First-principles data

We ran PBEsol on HSE06 geometries on V_Zn in InGaZnO4 (IGZO) (P2/m) (Ga and Zn ordered in rows, charge -1, spin 1/2, about Cs symmetry, nucleus: O with 1 Zn at 2.02 Å and 3 In at 2.15 to 2.19 Å, 2.71 Å from the atom with the most spin) (remark: this charge is never the stable one) and found that its a_iso(¹⁷O) is 1.19 MHz, its anisotropic part b of the ¹⁷O hyperfine interaction (A∥ = a_iso + 2b) is -10.2 MHz and its Voronoi spin population of the atom is 0.060 electrons. We ran DD-PBE0 on HSE06 geometries on As_Al in alpha-alumina (charge +1, spin 1/2, about C3 symmetry, nucleus: O with 3 Al at 1.89 to 2.02 Å and 1 As at 2.00 Å, 2.0 Å from the atom with the most spin, mean of 3 alike) (remark: this charge is never the stable one) and found that its a_iso(¹⁷O) is -46.0 MHz, its anisotropic part b of the ¹⁷O hyperfine interaction (A∥ = a_iso + 2b) is -14.3 MHz and its Voronoi spin population of the atom is 0.080 electrons. When Au_Hf in monoclinic hafnium oxide (charge -2, spin 1/2, about C1 symmetry, nucleus: O with 3 Hf at 2.08 to 2.22 Å and 1 Au at 2.09 Å, 2.09 Å from the atom with the most spin) is calculated with HSE06, the a_iso(¹⁷O) is -48.5 MHz, the anisotropic part b of the ¹⁷O hyperfine interaction (A∥ = a_iso + 2b) is -12.5 MHz, the ¹⁷O NQCC is -2.56 MHz, the EFG asymmetry parameter η is 0.12, the Voronoi spin population of the atom is 0.074 electrons and the local s-channel spin population (PAW-sphere projection) is 0.006 electrons. When the C_Si–C_O complex in α-quartz silica (P3221) (charge -1, spin 1/2, about C1 symmetry, nucleus: O with 2 Si at 1.58 to 1.65 Å, 2.66 Å from the atom with the most spin) is calculated with DD-PBE0 on HSE06 geometries (remark: this charge is never the stable one), the a_iso(¹⁷O) is -10.9 MHz, the anisotropic part b of the ¹⁷O hyperfine interaction (A∥ = a_iso + 2b) is -2.47 MHz, the ¹⁷O NQCC is -5.99 MHz and the Voronoi spin population of the atom is 0.015 electrons.